* Cu Σ11(113) GB with C segregated to interstitial site 1 in a 3× supercell: LDA (CP2K, on a learned potential's structure, mesh ang: 28, transmission mesh ang: 130) specific resistance 0.444 fΩ m²
* Sb-doped a-Ni$_{0.50}$Si$_{0.50}$/Si contact (sample 4, dopant on Si site 3 in plane 5, with 4 Si neighbors): HSE06 (VASP, unrelaxed) segregation energy from the bulk -0.67 eV, shift of the electron barrier -1.556 eV
* a Σ3 twist (110) grain boundary in Cu with O for its tight atom: r²SCAN (CP2K, on a learned potential's structure, mesh ang: 28, transmission mesh ang: 130) specific resistance 0.604 fΩ m²
* O$_{ads}$ on (111)-oriented Al: HSE06 (our DFT code, free layers: 2, k points: 16, layers: 4) O adsorption energy at 1/4 ML -4.40 eV, change in work function at 1/4 ML -0.13 eV
* oxygen on Ru(0001) at +5% strain: BEEF-vdW (Quantum ESPRESSO, free layers: 2, k points: 12, layers: 4) O adsorption energy from 1/2 to 1 ML -1.85 eV
* Si-site P at the junction of amorphous Ti$_{0.33}$Si$_{0.67}$ with Si (sample no. 2, layer 2, site no. 4, local environment: 1 Ti, 4 Si): r²SCAN volume added by the dopant -5.66 Å³, energy left once the dopant is taken out 0.0013 eV, volume change left once the dopant is taken out, in size 0.48 Å³
* phosphorus dopant replacing silicon at film site 3, next to 3 Y and 3 Si atoms, in sample 4 of an amorphous Y$_{0.33}$Si$_{0.67}$ contact to silicon: r²SCAN (VASP, relaxed) segregation energy from the bulk -1.12 eV, shift of the electron barrier 0.077 eV, volume added by the dopant 2.53 Å³
* O/Ru(1 ML)/Rh(111) (ε = +9%): the mean of r²SCAN and BEEF-vdW O adsorption energy at 1/4 ML -3.50 eV, O adsorption energy from 1/4 to 1/2 ML -2.74 eV, energy of swapping the top two layers under oxygen -0.026 eV/atom
* Rh Σ11(113) GB with N segregated to interstitial site 1 in a 2× supercell: r²SCAN (our DFT code, on a learned potential's structure, coarse mesh) segregation energy per defect -0.46 eV
* O/Pt(1 ML)/Au/Pt(111) system: the mean of r²SCAN and BEEF-vdW O adsorption energy at 1/4 ML -0.98 eV, upright O vibration at 1/4 ML 464 cm⁻¹, energy of swapping the top two layers under oxygen 0.39 eV/atom
* O/Re(1 ML)/Pd(111) (ε = -4.9%): PET-MAD (a learned potential) O adsorption energy at 1/4 ML -4.14 eV, O adsorption energy from 1/4 to 1/2 ML -3.96 eV, O adsorption energy from 1/2 to 1 ML -3.65 eV, upright O vibration at 1/4 ML 575 cm⁻¹
* Σ = 9 (221) coincidence site lattice boundary in pure copper: LDA (CP2K, on a learned potential's structure) specific resistance 0.237 fΩ m²
* P hopping along Si²⁺-O-Si³⁺ at a Si(110)/SiO2 interface, model A (across 30: Si-O-Si 151°): PET-MAD (a learned potential) formation energy relative to the atom in crystalline Si 4.13 eV
* interstitial Sb in the amorphous film of an a-Ti$_{0.50}$Si$_{0.50}$/Si contact (site 2, 3 Ti and 6 Si neighbors, wide sample 7): r²SCAN volume added by the dopant 22.9 Å³, energy left once the dopant is taken out 0.0018 eV, volume change left once the dopant is taken out, in size 0.29 Å³
* Σ = 11 (113) boundary in iridium with phosphorus segregated to the large-volume substitutional site: PET-MAD (a learned potential) segregation energy per defect -0.94 eV, boundary energy -0.77 J/m², excess volume 1.28 Å
* Si⁰–Si²⁺–O pathway for silicon migration, with its O replaced by NH, in model A of the Si(001)–SiO$_2$ interface (case 19: r_Si–Si = 2.35 Å, θ_Si–O–Si = 139°): HSE formation energy relative to the atom in crystalline Si 4.04 eV, energy change in the hop -0.680 eV, migration barrier 1.16 eV
* B-doped a-Ti$_{0.50}$Ge$_{0.50}$/Ge contact (sample 1, dopant on Ge site 2 in plane 2, with 4 Ge neighbors): r²SCAN (our DFT code, unrelaxed, k points: 2) segregation energy from the bulk 0.13 eV, shift of the electron barrier 0.293 eV
* Al for Ge in the film (site 6, with 3 Ti, 1 Ge and 2 Si as neighbours) at a contact of amorphous Ti0.33(Si,Ge)0.67 on Si0.5Ge0.5, sample 3: HSE06 + spin-orbit coupling segregation energy from the bulk -0.96 eV, shift of the electron barrier 0.110 eV
* Σ19(116) Mo GB (variant 2) with S_i at site 2: r²SCAN (our DFT code, on a learned potential's structure, lead ang: 27, mesh ang: 28, transmission mesh ang: 130) specific resistance 1.192 fΩ m²
* ruthenium (10$\bar{1}$1) grain boundary co-doped with oxygen (interstitial site 1), carbon (loose substitutional site) and sulfur (tight substitutional site): r²SCAN excess volume 2.80 Å, specific resistance 1.980 fΩ m²
* (10$\bar{1}$1) grain boundary in Ru with S substituted at the large-volume site: r²SCAN segregation energy per defect -0.56 eV, boundary energy -0.11 J/m², excess volume 1.21 Å
* insertion of Si(SiH$_3$)$_2$ into the H$_3$Si–SiH$_3$ bond: CCSD(T) (PySCF, basis: cc-pV(T+d)Z) singlet-triplet gap of the attacker 39.08 kJ/mol
* oxygen on Fe(110) at +3% strain: RPA (VASP, free layers: 2, layers: 4) O adsorption energy at 1/4 ML -3.19 eV
* boron dopant replacing silicon at film site 2, next to 4 Ti and 4 Si atoms, in sample 3 of an amorphous Ti$_{0.50}$Si$_{0.50}$ contact to silicon: a tunnelling model on HSE06 + spin-orbit coupling log10 of the contact resistivity in Ω cm² -7.95
* O$_2$ on Re(0001) precovered with 1/4 ML O: r²SCAN (VASP) (remark: may be unconverged) work function before O2 arrives 5.21 eV
* silicon atom jump along Si(0)-Si(II)-O at the interface between Si(110) and SiO$_2$ (model D, entry 5, with Si-Si distance 2.35 Å and Si-O-Si angle 123°) under an applied strain of -0.1%: HSE06 (CP2K, on a learned potential's structure, auxiliary basis: admm-tz2p) migration barrier 1.83 eV
* (11$\bar{2}$2) ruthenium grain boundary containing an interstitial oxygen impurity in cavity 2: r²SCAN (VASP, on a learned potential's structure, cutoff ev: 450, mesh ang: 32, semicore: True) segregation energy per defect -0.16 eV
* gallium diffusion via Si⁰-Si³⁺-O in the rough Si(001)/SiO$_2$ interface model (entry 2, d(Si-Si) = 2.27 Å, ∠Si-O-Si = 124°) with a net charge of +1: HSE06 (CP2K, on relaxed structures, spin orbit: False, test path: True) migration barrier 4.55 eV
* As for Si in the film (site 2, with 4 Co and 2 Si as neighbours) at a contact of amorphous Co0.50Si0.50 on Si, sample 1: r²SCAN volume added by the dopant 3.44 Å³, energy left once the dopant is taken out 0.034 eV, volume change left once the dopant is taken out, in size 0.14 Å³
* As substituting for Ge in plane 4 (site 3, 1 Ge and 3 Si neighbors) at the a-Ti$_{0.50}$(Si,Ge)0.50/Si$_{0.5}$Ge$_{0.5}$ interface, sample 2: HSE06 (our DFT code, unrelaxed) segregation energy from the bulk -0.31 eV, shift of the electron barrier -0.434 eV
* Ru (31$\bar{4}$0) GB (model 2) interstitially co-doped with S (site 1) and O (site 3): r²SCAN excess volume 0.692 Å, specific resistance 1.010 fΩ m²
* Ga substituting for Ge in the amorphous Ti$_{0.50}$(Si,Ge)0.50 contact film on Si$_{0.5}$Ge$_{0.5}$ (site 17 with 5 Ti, 1 Ge and 3 Si neighbors, wide sample 3): r²SCAN volume added by the dopant 0.285 Å³, energy left once the dopant is taken out 0.00036 eV, volume change left once the dopant is taken out, in size 0.30 Å³